Calculated properties

amorphous ternary oxide containing gallium and zinc in a mole ratio of 1 to 2, O atom (bonded to 4 Zn; 3.64 Å from the defect) at interstitial H (charge -1; as a hydroxyl; nearest metals Zn at 2.4 Å, Zn at 2.6 Å, Zn at 2.6 Å, Zn at 2.6 Å and Zn at 2.7 Å); HSE06 on r2SCAN geometries (remark: such values missed their lab check; a learned potential made the glass; metals trap two of the electrons, and in HSE06 such forms are almost never as stable as charge +1; includes a lasting rearrangement of the glass); oxygen-17 quadrupolar coupling C_Q: 1.90 MHz
amorphous Ga2O3, O atom (bonded to 3 Ga; 3.13 Å from the defect) at interstitial H (charge -1; as a hydroxyl; nearest metals Ga at 2.4 Å, Ga at 2.5 Å, Ga at 2.7 Å, Ga at 2.9 Å and Ga at 3.2 Å); HSE06 on r2SCAN geometries (remark: such values missed their lab check; a learned potential made the glass; metals trap two of the electrons; includes a lasting rearrangement of the glass); oxygen-17 quadrupolar coupling C_Q: 6.95 MHz
a-In–Ga–Zn–O with cation ratio In:Ga:Zn = 4:1:1, O atom (bonded to 3 In and 1 Zn; 3.44 Å from the defect) at an O vacancy holding two H (charge +2; as one H on metal and a hydroxyl; the missing O was bonded to 3 In; nearest metals In at 2.1 Å, In at 2.1 Å, In at 2.2 Å, In at 3.0 Å and In at 3.5 Å); HSE06 on r2SCAN geometries (remark: such values missed their lab check; a learned potential made the glass; the structure isn't a minimum in HSE06); oxygen-17 quadrupolar coupling C_Q: -3.29 MHz
a-In–Ga–Zn–O with cation ratio In:Ga:Zn = 2:1:3, O atom (bonded to 2 In and 2 Zn; 3.27 Å from the defect) at an O vacancy holding two H (charge +2; as one H on metal and a hydroxyl; the missing O was bonded to 1 Ga and 3 Zn; nearest metals Zn at 1.9 Å, Zn at 2.0 Å, Zn at 2.3 Å, Ga at 3.1 Å and Zn at 3.4 Å); DFT-r2SCAN (remark: such values missed their lab check; a learned potential made the glass); oxygen-17 quadrupolar coupling C_Q: 1.54 MHz; EFG tensor asymmetry: 0.46
amorphous ternary oxide containing gallium and zinc in a mole ratio of 1 to 1, O atom (bonded to 1 Ga and 2 Zn; 3.72 Å from the defect) at interstitial H (charge -1; as a hydroxyl; nearest metals Zn at 2.3 Å, Zn at 2.5 Å, Zn at 2.6 Å, Zn at 2.6 Å and Ga at 2.8 Å); LAK on r2SCAN geometries (remark: such values missed their lab check; a learned potential made the glass; metals trap two of the electrons); oxygen-17 quadrupolar coupling C_Q: 4.12 MHz
a-In–Ga–Zn–O with cation ratio In:Ga:Zn = 10:1:1, O atom (bonded to 4 In; 3.53 Å from the defect) at interstitial H (charge +1; as a hydroxyl; nearest metals In at 2.6 Å, Ga at 2.7 Å, In at 2.7 Å, In at 3.3 Å and In at 3.4 Å); DFT-r2SCAN (remark: such values missed their lab check; a learned potential made the glass; includes a lasting rearrangement of the glass); oxygen-17 quadrupolar coupling C_Q: -2.67 MHz; EFG tensor asymmetry: 0.56
amorphous ternary oxide containing indium and gallium in a mole ratio of 1 to 2, O atom (bonded to 3 In; 3.08 Å from the defect) at an O vacancy holding one H (charge +1; as H on metal; the missing O was bonded to 3 In and 1 Ga; nearest metals Ga at 1.9 Å, In at 2.1 Å, In at 2.3 Å, In at 2.7 Å and In at 3.6 Å); LAK on r2SCAN geometries (remark: such values missed their lab check; a learned potential made the glass); oxygen-17 quadrupolar coupling C_Q: 4.97 MHz
amorphous In-Zn oxide (In:Zn = 1:2), O atom (bonded to 2 In and 2 Zn; 3.84 Å from the defect) at interstitial H (charge -1; as a hydroxyl; nearest metals Zn at 2.3 Å, Zn at 2.4 Å, In at 2.8 Å, Zn at 3.0 Å and In at 3.0 Å); LAK on r2SCAN geometries (remark: such values missed their lab check; a learned potential made the glass; it may ionize in a larger cell; metals trap two of the electrons, and in HSE06 such forms are almost never as stable as charge +1; the sign means little, as η is near 1); oxygen-17 quadrupolar coupling C_Q: 2.01 MHz
amorphous In-Ga oxide (In:Ga = 1:5), O atom (bonded to 3 Ga; 3.64 Å from the defect) at interstitial H (charge -1; as a hydroxyl; nearest metals Ga at 2.2 Å, Ga at 2.3 Å, In at 2.7 Å, Ga at 3.3 Å and Ga at 3.6 Å); LAK on r2SCAN geometries (remark: such values missed their lab check; a learned potential made the glass; the structure isn't a minimum in HSE06; it may ionize in a larger cell; metals trap two of the electrons, and in HSE06 such forms are almost never as stable as charge +1); oxygen-17 quadrupolar coupling C_Q: 5.48 MHz
amorphous ternary oxide containing gallium and zinc in a mole ratio of 1 to 5, O atom (bonded to 3 Zn; 2.86 Å from the defect) at interstitial H (charge +1; as a hydroxyl; nearest metals Ga at 2.5 Å, Zn at 2.6 Å, Zn at 2.9 Å, Zn at 2.9 Å and Zn at 3.0 Å); DFT-r2SCAN (remark: such values missed their lab check; a learned potential made the glass); oxygen-17 quadrupolar coupling C_Q: 4.00 MHz; EFG tensor asymmetry: 0.33
amorphous ternary oxide containing indium and gallium in a mole ratio of 2 to 1, O atom (bonded to 3 In; 2.76 Å from the defect) at interstitial H (charge -1; as H on metal; nearest metals In at 1.7 Å, In at 2.7 Å, In at 2.9 Å, In at 3.3 Å and In at 3.4 Å); HSE06 on r2SCAN geometries (remark: such values missed their lab check; a learned potential made the glass; usually not the lowest form at this charge; includes a lasting rearrangement of the glass); oxygen-17 quadrupolar coupling C_Q: 4.67 MHz
amorphous ternary oxide containing gallium and zinc in a mole ratio of 2 to 1, O atom (bonded to 2 Ga and 1 Zn; 3.06 Å from the defect) at interstitial H (charge -1; as a hydroxyl; nearest metals Ga at 2.4 Å, Zn at 2.5 Å, Zn at 2.7 Å, Ga at 3.2 Å and Ga at 3.2 Å); DFT-r2SCAN (remark: such values missed their lab check; a learned potential made the glass; metals trap two of the electrons); oxygen-17 quadrupolar coupling C_Q: 4.51 MHz; EFG tensor asymmetry: 0.62
amorphous In-Ga-Zn oxide (In:Ga:Zn = 1:4:1), O atom (bonded to 1 In, 1 Ga and 1 Zn at 1.82 to 2.08 Å), defect-free, quenched sample 8; HSE06 on r2SCAN geometries (remark: such values missed their lab check; a learned potential made the glass); oxygen-17 quadrupolar coupling C_Q: 5.00 MHz
amorphous ternary oxide containing indium and zinc in a mole ratio of 1 to 3, O atom (bonded to 1 In and 3 Zn; to 4 Zn without the defect; 2.59 Å from the defect) at two interstitial H from a split H2 (charge 0; as one H on metal and a hydroxyl; the metals nearest to either H are Zn at 1.6 Å, Zn at 1.7 Å, Zn at 2.5 Å, Zn at 2.5 Å and In at 2.7 Å); HSE06 on r2SCAN geometries (remark: such values missed their lab check; a learned potential made the glass; includes a lasting rearrangement of the glass); oxygen-17 quadrupolar coupling C_Q: 3.06 MHz
amorphous InGaZnO4 of low density (5.53 g/cm³), O atom (bonded to 2 In and 1 Ga; 3.04 Å from the defect) at an O vacancy with one H 2.2 Å away (charge -1; as H on metal; the missing O was bonded to 2 In and 1 Ga; the metals nearest to the vacant site are In at 1.4 Å, In at 1.9 Å, Ga at 2.9 Å, Zn at 3.0 Å and Ga at 3.1 Å); HSE06 on r2SCAN geometries (remark: such values missed their lab check; a learned potential made the glass; it may ionize in a larger cell; metals trap two of the electrons, and in HSE06 such forms are almost never as stable as charge +1); oxygen-17 quadrupolar coupling C_Q: 6.05 MHz
a-In–Ga–Zn–O with cation ratio In:Ga:Zn = 5:1:3, O atom (bonded to 4 In at 2.09 to 2.29 Å) (the lower in coupling of 2 such), defect-free, quenched sample 6; HSE06 on r2SCAN geometries (remark: such values missed their lab check; a learned potential made the glass); oxygen-17 quadrupolar coupling C_Q: 1.67 MHz
amorphous In2O3, O atom (bonded to 3 In; 3.88 Å from the defect) at an O vacancy holding two H (charge +2; as one H on metal and a hydroxyl; the missing O was bonded to 4 In; nearest metals In at 2.0 Å, In at 2.3 Å, In at 2.4 Å, In at 2.9 Å and In at 4.0 Å); LAK on r2SCAN geometries (remark: such values missed their lab check; a learned potential made the glass); oxygen-17 quadrupolar coupling C_Q: 5.04 MHz
a-In–Ga–Zn–O with cation ratio In:Ga:Zn = 3:1:2, O atom (bonded to 3 In and 1 Zn; 2.91 Å from the defect) at interstitial H (charge -1; as a hydroxyl; nearest metals Ga at 2.3 Å, Zn at 2.6 Å, In at 2.7 Å, Ga at 2.8 Å and In at 2.8 Å); DFT-r2SCAN (remark: such values missed their lab check; a learned potential made the glass; it may ionize in a larger cell; metals trap two of the electrons, and in HSE06 such forms are almost never as stable as charge +1); oxygen-17 quadrupolar coupling C_Q: -3.06 MHz; EFG tensor asymmetry: 0.32
a-In–Ga–Zn–O with cation ratio In:Ga:Zn = 1:3:6, O atom (bonded to 1 Ga and 2 Zn; 3.81 Å from the defect) at an O vacancy holding one H (charge +1; as H on metal; the missing O was bonded to 2 Ga and 2 Zn; nearest metals Zn at 1.8 Å, Ga at 1.9 Å, Ga at 2.4 Å, Zn at 2.4 Å and Ga at 3.5 Å); HSE06 on r2SCAN geometries (remark: such values missed their lab check; a learned potential made the glass); oxygen-17 quadrupolar coupling C_Q: 4.70 MHz
a-In–Ga–Zn–O with cation ratio In:Ga:Zn = 3:1:1, O atom (bonded to 3 In; 3.61 Å from the defect) at an O vacancy holding one H (charge -1; as H on metal; the missing O was bonded to 3 In and 1 Zn; nearest metals In at 2.0 Å, Zn at 2.2 Å, In at 2.3 Å, In at 2.3 Å and Ga at 3.0 Å); LAK on r2SCAN geometries (remark: such values missed their lab check; a learned potential made the glass; it may ionize in a larger cell; metals trap two of the electrons, and in HSE06 such forms are almost never as stable as charge +1; includes a lasting rearrangement of the glass); oxygen-17 quadrupolar coupling C_Q: 3.07 MHz
amorphous In-Ga-Zn oxide (In:Ga:Zn = 1:2:1), O atom (bonded to 1 In, 1 Ga and 1 Zn; 3.26 Å from the defect) at an O vacancy holding one H (charge +1; as H on metal; the missing O was bonded to 1 In, 1 Ga and 1 Zn; nearest metals Ga at 1.8 Å, Zn at 2.3 Å, In at 2.6 Å, Ga at 3.2 Å and Zn at 3.3 Å); DFT-r2SCAN (remark: such values missed their lab check; a learned potential made the glass); oxygen-17 quadrupolar coupling C_Q: 4.98 MHz; EFG tensor asymmetry: 0.49
amorphous In-Ga-Zn oxide (In:Ga:Zn = 2:1:2), O atom (bonded to 2 In and 1 Ga; 3.99 Å from the defect) at an O vacancy holding one H (charge +1; as H on metal; the missing O was bonded to 2 In and 1 Zn; nearest metals In at 2.0 Å, Zn at 2.1 Å, In at 2.1 Å, Zn at 2.9 Å and Ga at 3.6 Å); DFT-r2SCAN (remark: such values missed their lab check; a learned potential made the glass); oxygen-17 quadrupolar coupling C_Q: 4.25 MHz; EFG tensor asymmetry: 0.62
amorphous In-Zn oxide (In:Zn = 1:1), O atom (bonded to 2 In and 2 Zn; 3.09 Å from the defect) at an O vacancy holding one H (charge -1; as H on metal; the missing O was bonded to 1 In and 2 Zn; nearest metals Zn at 1.7 Å, In at 1.9 Å, Zn at 2.0 Å, Zn at 3.1 Å and Zn at 3.4 Å); HSE06 on r2SCAN geometries (remark: such values missed their lab check; a learned potential made the glass; it may ionize in a larger cell; metals trap two of the electrons, and in HSE06 such forms are almost never as stable as charge +1); oxygen-17 quadrupolar coupling C_Q: 2.52 MHz
amorphous In-Ga-Zn oxide (In:Ga:Zn = 5:1:6), O atom (bonded to 4 Zn; 3.42 Å from the defect) at interstitial H (charge -1; as a hydroxyl; nearest metals Zn at 2.6 Å, In at 2.7 Å, Ga at 2.8 Å, Zn at 2.8 Å and In at 2.8 Å); HSE06 on r2SCAN geometries (remark: such values missed their lab check; a learned potential made the glass; it may ionize in a larger cell; metals trap two of the electrons, and in HSE06 such forms are almost never as stable as charge +1); oxygen-17 quadrupolar coupling C_Q: -2.01 MHz